4-formula-unit SrTiO3 perovskite supercell with 1 La substituted for Sr and 1 Al for Ti, lowest arrangement found, (111) film clamped to the lattice of SrRuO3, space group P1 / DD-PBE0 on r2SCAN+rVV10 geometries (remark: not checked against measurements; for one orientation of the dopants) / calculated VBM–CBM gap 3.53 eV
SiI4 adsorbed on the Si-terminated (10-11) surface of hexagonal MoSi2 / detailed balance with unit sticking on optB88-vdW//rev-vdW-DF2 (remark: the same calculation in rev-vdW-DF2 missed its lab check on binding energies) / log10(k_d/s⁻¹) for desorption at 200 °C 8.4 / log10(k_d/s⁻¹) for desorption at 300 °C 9.9 / log10(k_d/s⁻¹) for desorption at 400 °C 10.8
InGaZnO4 (amorphous, low density, 5.24 g/cm³), O atom (bonded to 3 In and 1 Zn; 3.00 Å from the defect) at an O vacancy (charge 0; the missing O was bonded to 1 In, 1 Ga and 1 Zn; nearest metals In at 1.4 Å, Ga at 1.4 Å, Zn at 2.6 Å, Zn at 3.4 Å and Zn at 3.5 Å) / HSE06 on r2SCAN geometries (remark: such values missed their lab check; a learned potential made the glass) / nuclear quadrupole coupling constant C_Q of ¹⁷O 3.12 MHz
amorphous In-Ga-Zn oxide (In:Ga:Zn = 1:1:4), O atom (bonded to 1 Ga and 3 Zn; 3.76 Å from the defect) at an O vacancy (charge +2; the missing O was bonded to 1 In and 3 Zn; nearest metals In at 1.6 Å, Zn at 2.5 Å, Zn at 2.5 Å, Zn at 2.7 Å and Ga at 3.0 Å) / r2SCAN (remark: such values missed their lab check; a learned potential made the glass) / nuclear quadrupole coupling constant C_Q of ¹⁷O -2.70 MHz / asymmetry parameter η of the electric field gradient tensor 0.68
F-43m SiGe containing 7.3×10²⁰ cm⁻³ of Al_Si defects (3.12% of Si sites), ordered alloy, periodic array of neutral dopants, at the undoped r2SCAN lattice, no spin-orbit coupling / TASK on r2SCAN geometries (remark: not checked against measurements) / Fermi level position below the valence band maximum 0.314 eV / height of the conduction-band minimum (CBM) above the Fermi energy 1.371 eV
an O vacancy near the interface of amorphous Al2O3 on β-Ga2O3(-201), 3.3 Å into the β-Ga2O3 from interface 1, total charge 0, reaction: the O vacancy + H2 → 2 H on its cations / r2SCAN (remark: one path at one site in one model; only H's modes are counted, with one too many at the saddle; not checked against measurements) / ZPE correction to the forward barrier (H) 0.009 eV / ZPE correction to the forward barrier (D) 0.006 eV / zero-point energy correction to the reverse barrier for hydrogen -0.042 eV / zero-point correction to the reverse barrier with deuterium -0.030 eV / ZPE correction to the reaction energy (H) 0.051 eV / difference in zero-point energy between products and reactants, with deuterium 0.036 eV
gas-phase dissociative electron attachment e⁻ + Ir(EtCp)(CO)2 → Ir(EtCp)(CO)⁻ + CO / r2SCAN-D4//ωB97X-D3(BJ) (remark: not checked against measurements) / thermochemical threshold E_th(0 K) 1.51 eV
Cu2O(100) with 5.6 bridging OH per nm² (a model of copper's native oxide), reaction O-H* + SiMe3(NMe2) → O-SiMe3* + HNMe2 (SiMe3(NMe2) = (dimethylamino)trimethylsilane), 1.43 nm² cell / r2SCAN+rVV10 / net Bader charge of the reacting O atom at the TS -1.19 e / net Bader charge of the reacting H atom at the TS 0.48 e / net Bader charge of the reacting Si atom at the TS 2.96 e / net Bader charge of the reacting N atom at the TS -1.35 e